{"formula": "L12 Fe3Pt", "sg": "Pm-3m", "case": "+3% biaxial strain in the (111) plane", "xc": "HSE", "computed energy band gap [eV]": 0.00}
{"formula": "Rb2CrF4", "sg": "I4/mmm", "xc": "r²SCAN", "computed energy band gap [eV]": 0.00}
{"formula": "half-Heusler ZrNiGe", "sg": "F-43m", "case": "+3% biaxial strain in the (001) plane", "xc": "GW (G₀W₀@HSE06)", "computed energy band gap [eV]": 1.13}
{"formula": "GaAl5PAs5", "sg": "P3m1", "case": "+1.2% biaxial strain in the (0001) plane", "xc": "HSE", "computed energy band gap [eV]": 1.98}
{"formula": "BaLuO6Br", "sg": "P312", "case": "at 9 GPa", "xc": "HSE", "computed energy band gap [eV]": 3.05}
{"formula": "KLiSnS2", "sg": "C2/m", "case": "at 1 GPa", "xc": "MS2", "computed energy band gap [eV]": 1.94}
{"formula": "Sb₄GaPAs₄", "sg": "R3m", "case": "on the lattice of In4GaPAs4", "xc": "GGA-PBEsol", "computed energy band gap [eV]": 0.00}
{"formula": "AgHg2AlTe4", "sg": "I-42m", "xc": "HSE", "computed energy band gap [eV]": 0.92}